Calculated properties

According to r²SCAN+rVV10, La-doped wurtzite AlN with La on 16.7% of cation sites (ε = 0% (biaxial), (0001) film, Al40La8N48 SQS supercell, collective wurtzite-to-wurtzite inversion via the layered-hexagonal geometry) has a mean anion displacement between the two polarization states, relative to the cations of 1.221 Å and a path-averaged dynamical charge of the anion of -2.96 e. According to r²SCAN, hcp Ru Σ7 (21-30)[0001] symmetrical tilt grain boundary with Co impurity (area per solute atom of 0.61 nm²) (remark: this method missed its lab check) has a solute segregation energy to the lowest-energy site from a substitutional site in bulk Ru (negative if bound) of -0.58 eV. At the r²SCAN on HSE06 geometries level, a Fe interstitial defect in α-Al2O3 (charge -1, spin 1/2, about C1 symmetry, nucleus: Al with 6 O at 1.73 to 2.02 Å, 4.49 Å from the atom with the most spin) (remark: this charge is never the stable one) shows a quadrupole coupling constant CQ(²⁷Al) of -11.6 MHz and a Voronoi atomic spin population ρ of -0.003 electrons. At the a mean-field microkinetic model on rev-vdW-DF2 (worse than guessing on published processes) level, thermal-mode ALD of NiSi, step 1 Ni(CH2CHCH2)2, step 2 SiH3CH3, on the NiSi(111) growth surface with both Ni and Si in the terminating layer (doses: 10 Pa for 2 s then 100 Pa for 10 s, with 5 s purges) (remark: this model missed its lab check; growth from the precursor alone may be false; the model has no sink for the precursor's carbon, so any that stays limits growth; self-limited growth, with solid C favoured) shows a net growth per cycle (GPC) of Ni at 300 °C of 1.6 atoms/nm² and a net growth per cycle (GPC) of Si at 300 °C of 1.5 atoms/nm².